Simulation summary

| formula | space group | system | method | remark | principal ¹¹B hyperfine value (smallest in size) [MHz] | principal ¹¹B hyperfine value (middle in size) [MHz] | principal ¹¹B hyperfine value (largest in size) [MHz] | core-polarization part of the isotropic ¹¹B hyperfine coupling [MHz] |
|---|---|---|---|---|---|---|---|---|
| h-BN | P63/mmc | B–B defect pair (B_{N}–B_{N}), at the measured lattice, charge -1, spin 1/2, about Cs symmetry, nucleus: B with 2 N at 1.43 to 1.44 Å and 1 B at 1.60 Å, 1.6 Å from the atom with the most spin, mean of 2 alike | HSE | in a test radical the isotropic part was over 25% off the all-electron value | 7.85 | 8.83 | 24.1 | -5.05 |